Simulation summary

1. Cu₂AlSe₂S (#9): r²SCAN plasma energy ħω_p 2.37 eV, root-mean-square Fermi velocity 2.70 ×10⁵ m/s, interconnect figure of merit ρλ 26.0 ×10⁻¹⁶ Ω m², ωp,min 2.06 eV, highest plasma frequency ωp in any direction 2.71 eV, ρλ along the most favorable axis 19.2 ×10⁻¹⁶ Ω m²
2. HfCu₄ZnAl₂ (#166): r²SCAN unscreened plasma energy of the conduction electrons 5.42 eV, minimum principal-axis bare plasma energy ħω_p,min 5.10 eV, lowest plasmon frequency 14.90 eV, plasmonic quality factor −ε1/ε2 at 633 nm 0.22, solar absorptance αs (opaque) 39 %, light transmittance τv of a 10 nm layer 26 %
3. ordered In₀.₅Ga₀.₅F₂ (#12): r²SCAN shifted to the HSE06 gap refractive index n for 589 nm light polarised normal to (001) 1.78, refractive index along the a axis at 589 nm 1.85, refractive index for 589 nm light polarised parallel to the b-axis 1.98
4. Li₂Tl₂GeTe₄ (#42): r²SCAN+rVV10 valence-band separation Ev1 − Ev2 0.30 eV